DFT results

Compound & Case & Method & Remark & Result \\
\hline
bare AlN (10-10) substrate & surface Al atom (bonded to 3 N, and to N of the adsorbate; level with the adsorbate-free surface's top heavy atom; Al-N 1.85 to 1.97 Å, Al-adsorbate N 1.95 Å) beside reacted Ta(NMe2)5 (split into C8H24N4Ta (on Al and N) and C2H6N (on Al)), adsorbed at an areal density of 0.59/nm² & r2SCAN ΔSCF on r2SCAN+rVV10 geometries & its lab check passed, but had no case like this; its calibration, in a metal, may not carry over; other products may be lower & Al 2p3/2 binding energy (referenced to the vacuum level of the adsorbate-free surface, calibrated to one measured line) 78.59 eV \\
clean a-Al2O3 slab & surface Al atom (bonded to 3 O, and to C of the adsorbate; 0.2 Å below the adsorbate-free surface's top heavy atom) beside reacted GaMe3 (split into C2H6Ga (on O) and CH3 (on Al)), adsorbed at an areal density of 0.90/nm² & PBEsol ΔSCF on r2SCAN+rVV10 geometries & its lab check passed, but had no case like this; one small patch, and a learned potential made the glass; its calibration, in a metal, may not carry over; other products may be lower & Al 2p3/2 binding energy (referenced to the vacuum level of the adsorbate-free surface, calibrated to one measured line) 78.87 eV \\
bare (111)-oriented aluminum surface & surface Al atom (bonded to 7 Al, and to 2 O of the adsorbate; 0.2 Å above the adsorbate-free surface's top heavy atom) beside reacted RuO4 (split into O3Ru (on Al) and O (on Al)), adsorbed at an areal density of 0.91/nm² & r2SCAN ΔSCF on r2SCAN+rVV10 geometries & its lab check passed, but had no case like this; other products may be lower & binding energy of the Al 2p3/2 photoemission line (zero at the Fermi level, calibrated using one measured line) 73.50 eV; Al 2p3/2 core-level shift with respect to the substrate line 0.85 eV; initial-state Al 2p3/2 chemical shift referenced to the substrate signal 0.45 eV; Al 2p3/2 final-state shift vs. the substrate line 0.40 eV \\